An atomically thin sheet of tungsten ditelluride (+1.5% biaxial strain in its plane) was studied in DFT-PBE, where its density of states within about 0.2 eV of the Fermi level equals 0.142 states/eV per atom, its energy relative to the unstrained cell equals 6.469 meV/atom and its mean in-plane stress, positive in tension equals 1.784 N/m.

Nb2TaGeO8 (Pmm2) (at 2 GPa) was studied in DFT-PBEsol, where its volume equals 10 Å³ per atom.

Within DFT (LDA), beta-titanium is found to have a density of states within about 0.2 eV of the Fermi level of 2.040 states/eV per atom and a mean Fermi velocity of 3.271 10⁵ m/s.

Within revPBE, ScNbFe4 (P-6m2) (at 2.5 GPa) is found to have a density of states within about 0.4 eV of the Fermi level of 1.002 states/eV per atom, a spin polarisation near the Fermi level of -2.54 % and a largest spin moment on one atom of 1.791 μB.

Within PET-OMAD-S (machine-learned potential), In3PAsSb (Imm2) (-0.75% biaxial strain in the (001) plane) is found to have an energy relative to the unstrained cell of 0.645 meV/atom and a mean in-plane stress, positive in tension of -0.480 GPa.

Mg4VN4 (P-43m) (-1.2% biaxial strain in the (001) plane) was studied in DFT (LDA), where its density of states within about 0.2 eV of the Fermi level equals 0.331 states/eV per atom, its spin polarisation near the Fermi level equals 99.83 % and its largest spin moment on one atom equals 1.118 μB.

Within PET-OMat-S (machine-learned potential), TaMo (Cmmm) (+0.75% biaxial strain in the (100) plane) is found to have a volume of 17 Å³ per atom.

GdOs4Sn6 (I-42m) was studied in PBE+U, where its lattice constant a equals 6.935 Å and its lattice constant c equals 9.994 Å.

Within DFT-PBEsol, stannite copper manganese tin sulfide (I-42m) (+3% biaxial strain in the (110) plane) is found to have a volume of 20 Å³ per atom.

MgCdO2 (P3m1) was studied in DFT-PBEsol, where its bulk modulus equals 107 GPa.

In2AlPSb2 (I-4m2) was studied in DFT (LDA), where its volume equals 29 Å³ per atom.

Sc2InGaO6 (R3) (+1.5% uniaxial strain along [1-100]) was studied in DFT-PBEsol (remark: doubtful), where its hole mass (harmonic mean over directions) equals 1.902 m_e.